Computed values

Ba2AlF7 (P42/m)
functional: r2SCAN meta-GGA
optical dielectric constant: 2.09
lowest zone-center optical phonon frequency: 61 cm-1
ω_max(Γ) with LO–TO splitting: 675 cm-1